We ran r²SCAN on the 24 Ga atoms in amorphous In-Ga-Zn-O (In:Ga:Zn = 3:2:1) (defect-free, quenched sample 3) (remark: such values missed their lab check; a learned potential made the glass) and found that its average magnitude of the ⁷¹Ga quadrupole coupling constant C_Q over all Ga atoms is 16.4 MHz, its ⁷¹Ga QCC C_Q (mean magnitude over the 14 atoms with oxygen coordination number 4) is 17.0 MHz and its ⁷¹Ga QCC C_Q (mean magnitude over the 10 atoms with oxygen coordination number 5) is 15.6 MHz.